{"compound": "amorphous InGaZnO4 with a low mass density of 5.53 g cm⁻³", "system": "In atom (neighbours O at 2.09, 2.10, 2.20, 2.20, 2.20 and 2.49 Å; nearest metal Ga at 3.12 Å), pristine structure from quench run 1", "method": "r2SCAN meta-GGA", "remark": "not checked against measurements; a learned potential made the glass", "In 1s XPS binding energy shift (initial-state approximation) referenced to the mean of all In sites in the defect-free film [eV]": -0.14}